First-principles data

Crystal  Functional  Remark  Valence band discontinuity ΔEv (positive if higher in the film) [eV]  Conduction band discontinuity ΔEc (positive if higher in the film) [eV]
dicalcium germanide (011) on top of cubic copper(I) iodide (110)  r²SCAN+rVV10 with HSE06 band edges  -  1.33  -0.528
tantalum(V) nitride (110) on top of AlInN₂ (010) [wurtzite (10-10)]  r²SCAN+rVV10 with HSE06 band edges  -  0.466  0.186
R-3m RbHoSe2(10-11) on P63mc ZnO(10-10)  r²SCAN+rVV10 with HSE06 band edges  4f levels left out  1.06  1.11
magnesium oxide (100) on top of cesium bromide (100)  r²SCAN+rVV10 with HSE06 band edges  -  1.75  2.88